Simulation summary

Formula & Space group & System & Method & Remark & Formation energy [eV] \\
\hline
La3Pt7Ag2 & C2/m & neutral Ag vacancy, 36-atom cell, from the pure elements & SevenNet-0 (machine-learned potential) & - & 0.0 \\
TiNbSi4 & C2/m & neutral titanium vacancy, 36-atom supercell, referenced to the pure elements & r²SCAN & - & 2.1 \\
Li2AuGe & F-43m & neutral antisite lithium on the gold sublattice, 32-atom supercell, referenced to the pure elements & PBEsol+D3 & doubtful: it includes the strain energy of another functional's geometry & 0.8 \\
BaMgIn3 & I4mm & neutral C interstitial, 25-atom cell, from the pure elements & r²SCAN & - & 2.8 \\
ScCu9Al2 & C2/m & neutral oxygen interstitial, 36-atom supercell, referenced to the pure elements & r2SCAN+D3(BJ)-ATM & doubtful: it includes the strain energy of another functional's geometry & -3.1 \\
ScV4Al8 & I4/mmm & neutral Sc-on-V antisite, 26-atom cell, from the pure elements & r2SCAN+rVV10 & doubtful: the cells may be in different spin or electronic states, so their differences needn't come from the stated change & 0.5 \\
SnSiO3 & R-3 & neutral tin vacancy, 30-atom supercell, referenced to the pure elements & HSE06 & doubtful: it includes the strain energy of another functional's geometry & 5.7 \\
Ti3MoAl2 & P-3m1 & neutral Ti-on-Mo antisite, 54-atom cell, from the pure elements & LDA & doubtful: it includes the strain energy of another functional's geometry & 0.7 \\
In6GaPAs6 & P1 & neutral antisite gallium on the arsenic sublattice (site 3 of 6), 42-atom supercell, referenced to the pure elements & HSE06 & doubtful: it includes the strain energy of another functional's geometry & 2.4 \\
Al4GeSiO10 & Amm2 & neutral oxygen vacancy (site 1 of 6), 48-atom supercell, referenced to the pure elements & GGA-PBEsol & - & 5.8 \\
CaY2ZrP4 & P2/m & neutral antisite zirconium on the calcium sublattice, 32-atom supercell, referenced to the pure elements & PET-OMAD-S (machine-learned potential) & - & -1.1 \\
TiNiAl2 & P4/mmm & neutral antisite titanium on the aluminum sublattice, 32-atom supercell, referenced to the pure elements & GGA-PBEsol & - & 0.8 \\
CsNa2H3 & Immm & neutral cesium vacancy, 30-atom supercell, referenced to the pure elements & GGA-PBEsol & - & 2.8 \\
Ca2Pd2Cu & Immm & neutral calcium vacancy, 30-atom supercell, referenced to the pure elements & r2SCAN+SOC & doubtful: it includes the strain energy of another functional's geometry & 2.5 \\
Sc4As2SeS & P2/m & neutral nitrogen interstitial, 32-atom supercell, referenced to the pure elements & r²SCAN & - & 0.6 \\
TaMn4Ga & F-43m & neutral Ga-on-Mn antisite, 24-atom cell, from the pure elements & r²SCAN & doubtful & -0.6 \\
SnPt3Se8 & P2/m & neutral antisite selenium on the platinum sublattice (site 3 of 3), 24-atom supercell, referenced to the pure elements & HSE06+D3(BJ) & doubtful: it includes the strain energy of another functional's geometry & 2.1 \\
Pt9InSn2 & P4/mmm & neutral platinum vacancy (site 3 of 4), 24-atom supercell, referenced to the pure elements & SCAN+rVV10 & doubtful: it includes the strain energy of another functional's geometry & 1.2 \\
TaVMo8Si6 & C2 & neutral antisite vanadium on the silicon sublattice (next to 8 Mo and 2 Si), 32-atom supercell, referenced to the pure elements & MS-B86bl & doubtful: it includes the strain energy of another functional's geometry & 1.6 \\
In4Al3AsSb6 & P1 & neutral antimony vacancy (site 2 of 6), 28-atom supercell, referenced to the pure elements & AM05 & doubtful: it includes the strain energy of another functional's geometry & 2.7 \\
MoCrC2 & P-3m1 & neutral carbon vacancy (site 1 of 2), 32-atom supercell, referenced to the pure elements & HSE06 & doubtful: it includes the strain energy of another functional's geometry & 0.9 \\
NbMo3S7Se & Cm & neutral S vacancy (site 2 of 7), 24-atom cell, from the pure elements & r2SCAN+D3(BJ) & - & 3.5 \\
BaHBr2 & P2/m & neutral oxygen interstitial, 32-atom supercell, referenced to the pure elements & HSE06 & - & -2.7 \\
SrScPt2Zn & I-4m2 & neutral oxygen interstitial, 25-atom supercell, referenced to the pure elements & r²SCAN & - & -3.2 \\